crystal, space group, system, observed, theory, remark, result
trigonal PdPtSbBi, P3m1, "Pt_Bi×, 36-site supercell", -, GGA-PBE, "doubtful: the average over energy may be far from the value at the Fermi level itself, and can even change the other way", D(E) averaged from about 0.4 eV below to about 0.4 eV above EF 0.557 states/eV per atom
rhombohedral ferric oxide, R3̄c, "(0001) surface plane, 8.9 Å thick film", "Fe2O3 (α, R-3c): electron affinity = 4.5 eV", PBE+U, doubtful, electron affinity χ 2.54 eV
tetragonal potassium tetrafluoroaluminate, I4̄m2, "(100) surface plane, 7.3 Å thick film", -, GGA-PBE, -, electron affinity χ 2.68 eV
tetragonal Sn₃Si, P4̄m2, -, -, PET-OMat-S (machine-learned potential), -, atomic volume 32.2 A^3/atom
MoSeTe, P-6m2, "As substituting for Se, 25% As", -, LDA, doubtful, total spin magnetic moment of the cell 0.000 μB; maximum spin magnetic moment on a single atom 0.000 μB
rhombohedral ZnCdSn₂O₆, R3, -, -, GGA-PBEsol, -, calculated largest spacing between adjacent energy levels near the Fermi level 1.251 eV; calculated ε(lowest unoccupied) − ε(highest occupied) 1.251 eV
orthorhombic TiTaAl₆, Cmmm, "Sn_Al (site 3 of 3), +1.5% biaxial strain in the (001) plane ({110} in the parent tetragonal cell), 1/24 doping", -, GGA-PBE, -, substitution energy E_sub 1.26 eV
orthorhombic copper aluminum diselenide, Amm2, "free-standing 2D crystal, 1 ML", -, rev-vdW-DF2, -, energy of cleavage 0.33 J/m2
cubic YRh₂, Fd3̄m, "Rh_Y×, 24-site supercell", -, GGA-PBEsol, -, mean outward relaxation of the nearest neighbours around the defect -0.071 Å; maximum host-atom displacement 0.241 Å
monoclinic Ta₃NbO₁₀, Pm, "Nb_Ta× (site 3 of 3), 28-site supercell", -, GGA-PBEsol, -, mean outward relaxation of the nearest neighbours around the defect 0.001 Å; maximum host-atom displacement 0.027 Å
hexagonal Zr₃Ti₂Si₃, P6₃/mcm, "Bᵢ×, pure-element reservoirs, 32-atom supercell", -, GGA-PBEsol, -, defect formation energy -0.70 eV
monoclinic Fe₂RuCo₃Ni₆, Cm, -, -, WC, -, total magnetic moment per atom 0.96 μ_B/atom
tetragonal ScAlN₂, P4/mmm, "(110) surface plane, 6.5 Å thick film", -, GGA-PBE, -, IP 3.63 eV
Ti4GaAlC2, P-6m2, "neutral Ti-on-Al antisite, 32-atom cell, from the pure elements", -, GGA-PBEsol, -, defect formation energy 1.26 eV
MgZn₂S₃, -, "(010)-oriented film, film thickness ~12 Å, {110}-oriented with respect to the parent cubic axes, Se in place of the outermost S", -, PBE0@PBE, -, calculated VBM–CBM gap 4.06 eV
BiBa3N, P63/mmc, "substitutional aluminum on the bismuth site, Al doping level: 16.7%", -, GGA-PBE, -, calculated ε(lowest unoccupied) − ε(highest occupied) 0.000 eV